[HSE06] diamond-cubic germanium [Fd-3m, no. 227], Cd_Ge center, at the measured lattice, charge 0, spin 1, about C3v symmetry, nucleus: Ge with 3 Ge at 2.41 to 2.44 Å and 1 Cd at 2.57 Å, with the most spin, mean of 3 alike (remark: probably depends on the cell's size; sensitive to the k-mesh; the isotropic part lacks core polarization): principal ⁷³Ge hyperfine value (smallest in size) = -4.82 MHz, principal ⁷³Ge hyperfine value (middle in size) = -5.34 MHz, principal ⁷³Ge hyperfine value (largest in size) = -20.6 MHz